First-principles data

A two-dimensional (2D) nanosheet of RuI$_3$ (ruthenium(III) iodide) (P-31m, #162) (1-layer) was studied in r2SCAN, where its density of states within about 0.2 eV of the Fermi energy equals 0.546 states/eV per atom, its spin polarisation near the Fermi level equals -98.56 % and its maximum spin magnetic moment on a single atom equals 0.684 Bohr magnetons. A (110)-oriented surface of ScNi (Pm-3m, #221) (thickness t = 4.4 Å) was studied in r2SCAN, where its density of states within about 0.2 eV of the Fermi energy equals 0.753 states/eV per atom. Within r2SCAN, the (110) surface of TaNbCo (Fmmm) (8.5 Å film) is found to have a density of states within about 0.2 eV of the Fermi energy of 1.030 states/eV per atom. Within HSE06, a (110)-oriented surface of RuPtNi$_2$Al$_2$ (P4mm, #99) (thickness t = 9.9 Å) is found to have a density of states within about 0.2 eV of the Fermi energy of 0.520 states/eV per atom.